First-principles data

Compound; Case; Functional; Remark; Result
wurtzite Al0.75Sc0.25N with Si on 6.25% of the cation sites and compensating vacancies on 2.08% of the cation sites; stress-free, one quasi-random Al32Sc12Si3N48 cell; r2SCAN+rVV10; -; "mean atomic charge of Al from Bader analysis 2.50 e; mean atomic charge of Sc from Bader analysis 1.89 e; mean atomic charge of Si from Bader analysis 3.13 e; mean atomic charge of N from Bader analysis -2.33 e"
amorphous InGaZnO₄ (a-InGaZnO₄); "O atom (neighbours Zn at 1.92 Å (which has 4 O), In at 2.08 Å (5 O), In at 2.08 Å (5 O); 3.91 Å from the defect) at an O vacancy (charge 0; the missing O was bonded to 2 In and 2 Zn; nearest metals In at 1.4 Å, Zn at 1.8 Å, In at 2.4 Å, Zn at 2.8 Å and In at 3.8 Å)"; r2SCAN with half a core hole; "such values missed their lab check; a learned potential made the glass"; "O K-edge NEXAFS onset shift referenced to the same atom without the defect -0.55 eV; centre-of-gravity shift of the O K-edge absorption spectrum with respect to the same atom in the defect-free cell -0.38 eV"